Computed values

According to r²SCAN, monoclinic Mg2GaPN4 (010) (space group Pc, monoclinic) has an ionization potential (IP) of 4.77 eV.
According to r²SCAN, tetragonal Rb2CdSiSe4 (110) (space group I-42m, tetragonal) has an ionization potential (IP) of 3.52 eV.
According to r²SCAN, the (001) surface of RbKCO3 (space group C2/c) has an ionization potential (IP) of 3.23 eV.
At the r²SCAN level, orthorhombic ordered In0.5Al0.5N (100) (space group Pna21, orthorhombic) shows an ionization potential (IP) of 5.38 eV.
According to r²SCAN, orthorhombic ordered MgGe0.5Si0.5N2 (010) (space group Pmn21, orthorhombic) has an ionization potential (IP) of 4.53 eV.
According to r²SCAN, the (001) surface of RaAg2GeS4 (space group I-42m) has an ionization potential (IP) of 5.31 eV.
At the r²SCAN level, delafossite AgGaO2 (01-12) (space group R-3m, rhombohedral) shows an ionization potential (IP) of 5.49 eV.
At the r²SCAN level, the (010) surface of La2AlN3 (space group C2/c) shows an ionization potential (IP) of 2.35 eV.
At the r2SCAN+rVV10 level, monoclinic Cs2TaNiSe4 (001) (space group C2/c, monoclinic) shows an ionization potential (IP) of 3.67 eV.
At the r²SCAN level, the (001) surface of SrGa2O4 (space group P21) shows an ionization potential (IP) of 5.42 eV.
At the r2SCAN+rVV10 level, the (010) surface of K2PdAs2 (space group Cmcm) shows an ionization potential (IP) of 1.96 eV.
According to r²SCAN, the (01-12) surface of MoF3 (space group R-3c) has an ionization potential (IP) of 5.92 eV.
According to r2SCAN+D4, orthorhombic MoSeS (100) (space group Pnma, orthorhombic) has an ionization potential (IP) of 5.47 eV.
According to r2SCAN+rVV10, monoclinic CsAlTe3 (110) (space group P21/c, monoclinic) has an ionization potential (IP) of 4.45 eV.
According to r²SCAN, the (100) surface of NaAg3HfS4 (space group P-43m) has an ionization potential (IP) of 4.36 eV.
At the r2SCAN+rVV10 level, cubic Nd3Au3Sb4 (110) (space group I-43d, cubic) (remark: 4f levels left out) shows an ionization potential (IP) of 4.65 eV.
At the r²SCAN level, monoclinic SnTa2O6 (100) (space group C2/c, monoclinic) shows an ionization potential (IP) of 5.41 eV.
At the r2SCAN+rVV10 level, monoclinic Ag2CdS2 (010) (space group P21/c, monoclinic) shows an ionization potential (IP) of 6.02 eV.
At the r2SCAN+rVV10 level, the (010) surface of BeGeAsP (space group Cc) shows an ionization potential (IP) of 5.41 eV.
According to r2SCAN+rVV10, tetragonal CdCN2 (110) (space group I-42d, tetragonal) has an ionization potential (IP) of 5.84 eV.
According to r2SCAN+D4, the (0001) surface of 1T-HfSe2 (space group P-3m1) has an ionization potential (IP) of 5.89 eV.
According to r2SCAN+rVV10, monoclinic NaGdBr4 (100) (space group P2/c, monoclinic) has an ionization potential (IP) of 7.74 eV.
According to r²SCAN, the (001) surface of Sr2SnO4 (space group P42/ncm) has an ionization potential (IP) of 4.41 eV.
At the r²SCAN level, tetragonal BaAg2SiS4 (001) (space group I-42m, tetragonal) shows an ionization potential (IP) of 5.27 eV.
At the r2SCAN+rVV10 level, the (001) surface of As2Te3 (space group P21/m) shows an ionization potential (IP) of 4.98 eV.
At the r2SCAN+rVV10 level, tetragonal K2PdBr4 (111) (space group P4/mmm, tetragonal) shows an ionization potential (IP) of 6.19 eV.
According to r²SCAN, the (100) surface of Ga2TeSe4 (space group I4/m) has an ionization potential (IP) of 6.07 eV.
At the r2SCAN+rVV10 level, the (10-2) surface of Ca2Ga2GeO7 (space group P21) shows an ionization potential (IP) of 6.26 eV.
According to r2SCAN+rVV10, orthorhombic AgZnGaTe3 (011) (space group C222, orthorhombic) has an ionization potential (IP) of 5.36 eV.
At the r²SCAN level, triclinic Bi4MgO8 (10-1) (space group P-1, triclinic) shows an ionization potential (IP) of 4.41 eV.
At the r2SCAN+rVV10 level, the (20-1) surface of In2Te5 (space group C2/m) shows an ionization potential (IP) of 5.15 eV.
At the r2SCAN+rVV10 level, rhombohedral La6UO12 (0001) (space group R-3, rhombohedral) shows an ionization potential (IP) of 5.48 eV.